r2SCAN run on a-InGaZnO (In:Ga:Zn = 1:1:2), 18 In atoms, defect-free, quenched sample 6 (remark: such values missed their lab check, which had only other elements; a learned potential made the glass) finished: avg. ¹¹⁵In QCC magnitude (C_Q, all sites) = 199 MHz, mean abs(C_Q) of ¹¹⁵In (8 sites, In–O CN = 5) = 221 MHz, mean abs(C_Q) of ¹¹⁵In (10 sites, In–O CN = 6) = 182 MHz
HSE06 (partly with r²SCAN force constants) + T-matrix and Boltzmann transport run on rhombohedral IGZO [R3m, rhombohedral], W-on-In substitution (W_In), ordered model, charge +3, no free-carrier scattering, 1e20 defects/cm³, 300 K, relaxation-time approximation (remark: the same calculation in r2SCAN missed its lab check on dopants that give free carriers; the defect's scattering is probably a little low; the change in the bonds probably reaches beyond the atoms calculated; the real, disordered material conducts heat much less well) finished: phonon frequency at 50% cumulative lattice thermal conductivity = 1.2 THz, MFP at the 50% point of the phonon thermal conductivity accumulation function = 260 nm
r²SCAN+rVV10 run on wurtzite AlN with Mg on 33.3% of the cation sites and V on 16.7% of the cation sites, stress-free, one quasi-random Al24Mg16V8N48 cell finished: average QTAIM atomic charge of Al = 2.49 e, average QTAIM atomic charge of V = 1.99 e, average QTAIM atomic charge of Mg = 1.70 e, average QTAIM atomic charge of N = -2.14 e
CCSD(T)//ωB97X-D3(BJ) run on gaseous Cu(OMe), name: methoxocopper (remark: not checked against measurements) finished: vertical ionization energy = 8.61 eV, first adiabatic ionization energy = 8.45 eV, EA (vertical) = 1.01 eV, adiabatic electron affinity EA_ad = 1.04 eV, first VDE of the corresponding monoanion = 1.16 eV